{"formula": "unsupported (101) nanosheet comprising 5 cationic layers of t-Hf0.5Zr0.5O2 (P42/nmc)", "case": "indexed on a 3.6 × 3.6 × 5.2 Å cell, Hf and Zr in alternate planes, 1×2 cell, bare", "xc": "r²SCAN+rVV10", "remark": "this method missed its lab check", "bulk-referenced out-of-plane strain between cation planes 1 and 2 (labeled from the higher-vacuum-level side) [%]": -1.4, "bulk-referenced out-of-plane strain between cation planes 2 and 3 (labeled from the higher-vacuum-level side) [%]": -0.1, "bulk-referenced out-of-plane strain between cation planes 3 and 4 (labeled from the higher-vacuum-level side) [%]": 0.1, "bulk-referenced out-of-plane strain between cation planes 4 and 5 (labeled from the higher-vacuum-level side) [%]": -1.4}
{"formula": "free-standing (100) slab of antipolar orthorhombic (Pbca) ZrO2 with 6 cation layers", "case": "indexed on a 10.1 × 5.3 × 5.1 Å cell, with 1 HF taken up on each face per 27 Å² cell", "xc": "r²SCAN+rVV10", "remark": "not checked against measurements", "cation layer 1–2 spacing change vs. bulk (layer 1 at surface, avg. of both sides) [%]": -0.1, "cation layer 2–3 spacing change vs. bulk (layer 1 at surface, avg. of both sides) [%]": 0.1, "cation layer 3–4 spacing change vs. bulk (layer 1 at surface, avg. of both sides) [%]": -0.1}
{"formula": "unsupported (112) nanosheet comprising 6 cationic layers of t-HfO2 (P42/nmc)", "case": "indexed on a 3.6 × 3.6 × 5.2 Å cell, bare, held to its symmetry", "xc": "r²SCAN+rVV10", "remark": "this method missed its lab check; keeps its phase only while its symmetry is held", "cation layer 1–2 spacing change vs. bulk (layer 1 at surface, avg. of both sides) [%]": -24.6, "cation layer 2–3 spacing change vs. bulk (layer 1 at surface, avg. of both sides) [%]": 16.1, "cation layer 3–4 spacing change vs. bulk (layer 1 at surface, avg. of both sides) [%]": -12.4}
{"formula": "freestanding rutile-type TiO2 (P42/mnm) nanosheet with (100) faces and a thickness of 6 cation layers", "case": "2×2 cell, with 3 × (O replaced by 2 F) on each face per 54 Å² cell", "xc": "r²SCAN+rVV10", "remark": "not checked against measurements", "cation layer 1–2 spacing change vs. bulk (layer 1 at surface, avg. of both sides) [%]": 10.5, "cation layer 2–3 spacing change vs. bulk (layer 1 at surface, avg. of both sides) [%]": -0.1, "cation layer 3–4 spacing change vs. bulk (layer 1 at surface, avg. of both sides) [%]": 0.6}